Computed values

formula & symmetry & system & method & result \\
\hline
CuAuCdGeS3Te & P1 & at 1 GPa & hybrid DFT (HSE06) & volume 22.9 Å³/atom \\
Zr2TiSe6 & C2/m & - & r2SCAN+rVV10 & shear modulus (Hill average) 23.93 GPa; Young's modulus (Hill average) 58.47 GPa; Poisson's ratio (Hill average) 0.222 \\
HfS$_{3}$Te$_{3}$TiZr & P1 & - & r2SCAN+D3(BJ) & density 5.607 g/cm³; mean distance to the nearest neighbour 2.582 Å; lattice constant a 6.467 Å; lattice constant b 6.469 Å; lattice constant c 7.308 Å; mean distance from S to its 3 nearest neighbours 2.501 Å \\
AlC$_{2}$O$_{6}$Rb & R$\bar{3}$ & - & r2SCAN+D3(BJ) & electron effective mass 1.38 m_e \\